First-principles data

## LiLa2HO3 (Immm)
r2SCAN results
crystal density: 6.38 g cm⁻³
energy above the convex hull of competing phases: -17 meV/atom
cohesive energy E$_{c}$: 5.69 eV per atom
measured: density 6.4 g/cm³ (orthorhombic, approximate value)

## ZrI3 (P63/mcm)
r2SCAN+D4 results
crystal density: 5.00 g cm⁻³
energy above the convex hull of competing phases: 7 meV/atom
measured: density 5.18 g/cm³ (hexagonal)

## CsMnO4 (I41/amd), no spin
r2SCAN results
crystal density: 3.64 g cm⁻³
cohesive energy E$_{c}$: 4.14 eV per atom
measured: CsMnO4 (orthorhombic, Pnma): density 3.579 g/cm³

## K$_{3}$As$_{2}$F$_{9}$ (P321)
r2SCAN+rVV10 results
crystal density: 2.87 g cm⁻³
cohesive energy E$_{c}$: 3.81 eV per atom